Calculated properties

With HSE06 on r2SCAN geometries, we obtain for an O atom (bonded to 2 In and 1 Ga; 3.31 Å from the defect) at an O vacancy holding one H (charge -1; as H on metal; the missing O was bonded to 2 In and 1 Zn; nearest metals In at 1.9 Å, Zn at 2.2 Å, In at 2.2 Å, Ga at 3.3 Å and Ga at 3.6 Å) in amorphous InGaZnO4 (remark: such values missed their lab check; a learned potential made the glass; it may ionize in a larger cell; metals trap two of the electrons, and in HSE06 such forms are almost never as stable as charge +1; includes a lasting rearrangement of the glass) a ¹⁷O quadrupole coupling C_Q (eQV_zz/h) of 3.56 MHz.